According to r2SCAN meta-GGA, O₃Sc₂ (#60) has an energy relative to the Pbca structure of 14.72 meV/atom.
At the optB88-vdW level, monoclinic LaO₄Ta (remark: doubtful: it includes the strain energy of another functional's geometry) shows an energy relative to the Pbca structure of -23.72 meV/atom.
According to HSE06 hybrid DFT, AuSi2 (I4/mmm) (remark: doubtful: it includes the strain energy of another functional's geometry) has an energy relative to the Pbca structure of 442.1 meV/atom.